Simulation summary

diffusion of the Si vacancy along the coincidence interface of B20 CoSi(001) with N-terminated TiN(111), matched at 6:15 surface cells, rotated by 0°, TiN strained by 1.5% and -2.4%
functional: RPBE
remark: the same calculation in r2SCAN missed its lab check; an idealized interface; not relaxed in its magnetic state; the interface was relaxed in a higher electronic state
defect segregation energy, E_seg, from the CoSi bulk to the boundary (negative for attraction): -0.95 eV